Calculated properties

La3Pt2Ge4 (C2/m, no. 12) by PET-OMat-S (machine-learned potential) → formation enthalpy -1.02 eV per atom
HfPd9Sn2 (P4/mmm, no. 123), neutral hafnium on the palladium site (site 1 of 4), calculated in a cell of 24 atoms by MS1 → near-Fermi-level density of states (DOS, window half-width ≈ 0.4 eV) 0.423 states/eV per atom
MgMn2SnO6 (R3, no. 146), neutral manganese monovacancy (site 1 of 2), pure-element reservoirs, 40-atom supercell by DFT-PBEsol → formation energy E_f 1.81 eV
YMoN3(010) slab (P21/m, no. 11), film 3.6 angstroms in thickness by HISS → valence band maximum below the vacuum level 5.25 eV